We ran HSE06 hybrid DFT on Mn on In's site in bixbyite In2O3 (Ia-3) (charge +1, spin 3/2, on the In site with 6 O at a mean 2.18 Å, about S6 symmetry, nucleus: In with 6 O at 2.12 to 2.28 Å, 3.31 Å from the atom with the most spin, mean of 6 alike) (remark: the isotropic part lacks core polarization) and found that its ¹¹⁵In HFC tensor principal value closest to zero is 30.3 MHz, its intermediate-magnitude principal value of the ¹¹⁵In hyperfine tensor is 30.4 MHz and its largest-magnitude principal value of the ¹¹⁵In hyperfine tensor is 34.9 MHz.

We ran HSE06 hybrid DFT on Tc on Ga's site in InGaZnO4 (P2/m) (Ga and Zn ordered in rows, charge +2, spin 1, about Cs symmetry, nucleus: In with 6 O at 2.15 to 2.31 Å, 3.67 Å from the atom with the most spin) (remark: the isotropic part lacks core polarization) and found that its ¹¹⁵In HFC tensor principal value closest to zero is 9.68 MHz, its intermediate-magnitude principal value of the ¹¹⁵In hyperfine tensor is 9.99 MHz and its largest-magnitude principal value of the ¹¹⁵In hyperfine tensor is 15.4 MHz.